Computed values

According to VASP (LAK), a layer of Al₃InAs₂Sb₂ on +0%-strained GaSb, starting with the cation plane (remark: positive if it keeps its carrier in the second material) has a valence band offset (VBO) of 0.521 eV and a conduction-band discontinuity ΔEC of -0.0412 eV.
According to PBE, cubic SnTh₃ [Pm3̄m] has a total magnetic moment per atom of 0.00 Bohr magnetons per atom.
At the r2SCAN+rVV10 level, the (0001) surface plane of trigonal Ba₂PtSr [P3m1] shows a surface formation energy of 0.35 J m⁻².
At the RPBE level, the (111) surface plane of orthorhombic AcB₂Ru₂ [Fddd] shows an adsorption energy of atomic hydrogen at the GGA-RPBE level of -0.74 eV.
According to r²SCAN, Ac2Ru2Sn4H [Pm] (no spin) has a volume per atom of 24.2 Å3/atom.
At the PBE level, the (221) surface of L12 Ni3Ge [Pm-3m] (no spin) shows a surface formation energy of 1.83 J m⁻².
According to r2SCAN+rVV10, the (001) surface plane of tetragonal Ba₃Br₂Ga₂O₅ [I4/mmm] has an IE (semilocal DFT) of 6.89 eV and an electron affinity Eea calculated with a semilocal XC functional of 5.27 eV.
At the r²SCAN level, trigonal AlBeC₂Sc [P3m1] shows a heat of formation of -0.54 eV/atom.